{"compound": "ZnInGaO4", "space_group": "R3m", "system": "Er on Ga's site, ordered model, neutral", "method": "DFT-r2SCAN", "distance from Er to O (the 3 nearest O) [Å]": 2.10, "stretching force constant between Er and O (the 3 nearest O) [eV/Å²]": 11.0, "distance from Er to O (the 4th nearest O) [Å]": 2.16, "stretching force constant between Er and O (the 4th nearest O) [eV/Å²]": 6.5, "distance from Er to O (the 5th nearest O) [Å]": 2.18, "stretching force constant between Er and O (the 5th nearest O) [eV/Å²]": 6.3}
{"compound": "beta-Ga2O3", "system": "Er_Ga center, Ga_oct site, q = 0", "method": "DFT-r2SCAN", "distance from Er to O (the 3 nearest O) [Å]": 2.13, "stretching force constant between Er and O (the 3 nearest O) [eV/Å²]": 8.9, "distance from Er to O (the 4th nearest O) [Å]": 2.24, "stretching force constant between Er and O (the 4th nearest O) [eV/Å²]": 4.8, "distance from Er to O (the 5th to 6th nearest O) [Å]": 2.27, "stretching force constant between Er and O (the 5th to 6th nearest O) [eV/Å²]": 3.6}